1. suspended 8-cation-layer-thick TiO₂ membrane cut parallel to the (110) plane of anatase (I41/amd), nothing adsorbed on either face: PBEsol on r2SCAN+rVV10 geometries (remark: not checked against measurements; these methods wrongly put other TiO2 phases below rutile) energy difference ΔE relative to the bulk tetragonal rutile (P42/mnm) phase 403.3 meV per cation, bulk transformation energy from rutile (P42/mnm) to the polymorph from which the slab was cut -63.4 meV per cation